Calculated properties

With GGA-PBEsol, we obtain for YHfCu<sub>2</sub> (P4/mmm, #123) (on the lattice of YHfZn2) a ρ<sub>0λ</sub> within the basal plane of 10.86 10⁻¹⁶ Ω m² and a ρ<sub>0</sub> × λ (∥ c) of 15.50 10⁻¹⁶ Ω m².

Calculations on IrPt (R-3m, #166) with TM yield a ρ<sub>0λ</sub> within the basal plane of 4.420 10⁻¹⁶ Ω m² and a ρ<sub>0</sub> × λ (∥ c) of 3.937 10⁻¹⁶ Ω m².

Calculations on RhAg (P-3m1, #164) with r²SCAN yield a ρ<sub>0λ</sub> within the basal plane of 7.300 10⁻¹⁶ Ω m² and a ρ<sub>0</sub> × λ (∥ c) of 12.40 10⁻¹⁶ Ω m².

With r2SCAN+rVV10, we obtain for NiInCu<sub>2</sub> (I-4m2, #119) a ρ<sub>0λ</sub> within the basal plane of 7.761 10⁻¹⁶ Ω m² and a ρ<sub>0</sub> × λ (∥ c) of 6.906 10⁻¹⁶ Ω m².